Simulation summary

When the reaction Ge-O + HCl → Ge-Cl + H-O of one molecule with one Ge-O bond in non-crystalline GeO$_2$ (for the bond with the lowest-lying transition state identified) is calculated with r²SCAN on r²SCAN+rVV10 geometries (remark: barely checked against measurements; a learned potential made the glass; probably about 0.2 eV too low, to judge by coupled cluster on molecules; a higher saddle may lie on the way), the E$_a$ (from the molecule's lowest state next to the bond) is 0.44 eV.